Simulation summary

ωB97M-V//r²SCAN+rVV10 run on dicobalt hexacarbonyl tert-butylacetylene adsorbed on a free monolayer of WSe2, 0.66 intact molecules per nm² (remark: not checked against measurements) finished: binding energy to the surface (negative if bound) = -0.95 eV